{"compound": "Sr2Zn3(PO4)2(TeO3)2", "space_group": "P21/c", "method": "r2SCAN+rVV10", "E_f [eV per atom]": -2.24}
{"compound": "YZrGa", "space_group": "No. 139", "method": "DFT-r2SCAN", "E_f [eV per atom]": -0.52}
{"compound": "TiFePt2", "space_group": "No. 139", "method": "DFT-r2SCAN", "E_f [eV per atom]": -0.78}
{"compound": "Ta5Co", "space_group": "Cmmm", "method": "DFT-r2SCAN", "E_f [eV per atom]": -0.03}